Simulation summary

With r2SCAN+U, we obtain for VPO4·H2O in C2/c a hole effective mass mh* at 7° from the (001) normal of 12 mₑ, a b-axis hole mass mh,b of 14 mₑ and a hole mass 7° off the a-axis of 17 mₑ.

Calculations on AgV2(P2O7)2 in P-1 with r2SCAN+U yield a hole mass along an axis tilted 9° from [111] of 2.1 mₑ and a hole mass 5° off the a-axis of 5.5 mₑ.

With DFT (r2SCAN), we obtain for SrCa4S5 in C2/m a hole mass along an axis tilted 14° from [101] of 0.90 mₑ, a b-axis hole mass mh,b of 0.91 mₑ and a hole mass along an axis tilted 6° from [10−1] of 0.92 mₑ.

Calculations on NaLiO in P4/nmm with DFT (r2SCAN) yield a m* of holes parallel to the (001) plane of 1.8 mₑ and a mh* (∥ c) of 21 mₑ.

Calculations on Tl2MoCl2F4 in C2/m with r2SCAN+U yield a b-axis hole mass mh,b of 1.1 mₑ and a hole mass 4° off the c-axis of 14 mₑ.

With DFT (r2SCAN), we obtain for Rb3RhF6 in C2/m a b-axis hole mass mh,b of 44 mₑ.

Calculations on NbC2H6SeCl5 in Cmc2_1 with r2SCAN+rVV10 yield a b-axis hole mass mh,b of 1.8 mₑ, an effective hole mass parallel to a of 3.7 mₑ and a mh* (∥ c) of 16 mₑ.

Calculations on ZnGa2Br8 in C2/m with r2SCAN+rVV10 yield a b-axis hole mass mh,b of 0.98 mₑ, a hole mass along an axis tilted 31° from [101] of 5.0 mₑ and a hole mass along an axis tilted 9° from [10−1] of 8.8 mₑ.

With r2SCAN+U, we obtain for U(PO4)F in Pnma a b-axis hole mass mh,b of 18 mₑ and an effective hole mass parallel to a of 19 mₑ.

With r2SCAN+rVV10, we obtain for KSb2 in C2/m a b-axis hole mass mh,b of 0.32 mₑ, a hole mass 15° off the a-axis of 0.60 mₑ and a hole effective mass mh* at 15° from the (001) normal of 1.5 mₑ.

Calculations on V3O2F6 in P-1 with r2SCAN+U yield an effective hole mass parallel to a of 6.9 mₑ and a b-axis hole mass mh,b of 14 mₑ.

Calculations on C38H34N6O2 in P-1 with r2SCAN+rVV10 yield a b-axis hole mass mh,b of 0.73 mₑ and a hole effective mass mh* at 4° from the (001) normal of 27 mₑ.

Calculations on CsHfPS5 in P-1 with r2SCAN+rVV10 yield a hole mass along an axis tilted 17° from [1−1−1] of 2.3 mₑ, a hole mass along an axis tilted 14° from [11−1] of 2.9 mₑ and a hole mass along an axis tilted 17° from [101] of 4.7 mₑ.

Calculations on K2Ti4O9 in C2/m with DFT (r2SCAN) yield a mh* (∥ c) of 8.0 mₑ and a b-axis hole mass mh,b of 11 mₑ.

With DFT (r2SCAN), we obtain for K2CeSi6O15 in C2/c a hole effective mass mh* at 4° from the (001) normal of 4.8 mₑ, a hole mass 4° off the a-axis of 13 mₑ and a b-axis hole mass mh,b of 37 mₑ.

With DFT (r2SCAN), we obtain for Pb4(BO3)2(SO4) in P21/c a hole mass 5° off the c-axis of 1.4 mₑ, a hole effective mass mh* at 5° from the (100) normal of 2.8 mₑ and a b-axis hole mass mh,b of 24 mₑ.

Calculations on CsRbIn2I8 in R-3 with r2SCAN+rVV10 yield a m* of holes parallel to the (001) plane of 4.5 mₑ and a mh* (∥ c) of 4.3 mₑ.

With DFT (r2SCAN), we obtain for Ra(OH)Cl in Pnma a b-axis hole mass mh,b of 3.3 mₑ, a mh* (∥ c) of 3.5 mₑ and an effective hole mass parallel to a of 5.9 mₑ.

Calculations on Cs2LiV3F12 in R-3 with r2SCAN+U yield a m* of holes parallel to the (001) plane of 28 mₑ.

With r2SCAN+U, we obtain for K2MnCl2F2 in I4/mmm a m* of holes parallel to the (001) plane of 11 mₑ and a mh* (∥ c) of 3.3 mₑ.

Calculations on ZnNiSi2O6 in C2/c with r2SCAN+U yield a hole mass 2° off the c-axis of 2.9 mₑ, a b-axis hole mass mh,b of 9.3 mₑ and a hole effective mass mh* at 2° from the (100) normal of 38 mₑ.

Calculations on MgZnMnO4 in Imma with r2SCAN+U yield an effective hole mass parallel to a of 0.83 mₑ, a mh* (∥ c) of 14 mₑ and a b-axis hole mass mh,b of 44 mₑ.

Calculations on Co2(SO4)3 in P-1 with r2SCAN+U yield a hole mass along an axis tilted 9° from [11−1] of 9.4 mₑ, a hole mass 17° off the c-axis of 16 mₑ and a hole mass along an axis tilted 10° from [1−10] of 23 mₑ.

With r2SCAN+rVV10, we obtain for PdGeS3 in Cmc21 a b-axis hole mass mh,b of 0.79 mₑ, a mh* (∥ c) of 1.6 mₑ and an effective hole mass parallel to a of 2.4 mₑ.

With DFT (r2SCAN), we obtain for MgGeO3 in Pmma an effective hole mass parallel to a of 1.6 mₑ, a mh* (∥ c) of 2.4 mₑ and a b-axis hole mass mh,b of 7.4 mₑ.

With r2SCAN+rVV10, we obtain for LiThBr5 in C2/c a hole mass 12° off the c-axis of 5.4 mₑ, a hole effective mass mh* at 12° from the (100) normal of 5.7 mₑ and a b-axis hole mass mh,b of 8.1 mₑ.

With DFT (r2SCAN), we obtain for AgAl2OCl5 in Pbca a b-axis hole mass mh,b of 2.5 mₑ and an effective hole mass parallel to a of 4.9 mₑ.

Calculations on CsSr2PuCl8 in Pmmm with r2SCAN+rVV10 yield an effective hole mass parallel to a of 4.1 mₑ.

Calculations on GaAl(PO4)2 in C2 with DFT (r2SCAN) yield a hole effective mass mh* at 20° from the (001) normal of 4.3 mₑ, a b-axis hole mass mh,b of 4.5 mₑ and a hole mass 20° off the a-axis of 7.1 mₑ.

With r2SCAN+rVV10, we obtain for Rb2MnP2S6 in P2_1/c a hole mass along an axis tilted 7° from [10−1] of 8.9 mₑ and a hole mass along an axis tilted 19° from [101] of 32 mₑ.

With DFT (r2SCAN), we obtain for CuPuF6 in P-1 a hole effective mass mh* at 10° from the (100) normal of 1.7 mₑ, an effective hole mass along a direction 7 degrees from the crystallographic b axis of 8.2 mₑ and a hole mass 9° off the c-axis of 9.5 mₑ.

With r2SCAN+rVV10, we obtain for PbAlBrCl4 in C2/m a hole mass 2° off the c-axis of 1.4 mₑ, a b-axis hole mass mh,b of 1.5 mₑ and a hole effective mass mh* at 2° from the (100) normal of 10 mₑ.